compound & symmetry & functional & calculated band-gap energy [eV] & experiment \\
\hline
Ru & Cmcm & PW91 & 0.00 & Ru (hexagonal, P63/mmc): band gap 0 eV (a metal, no gap) \\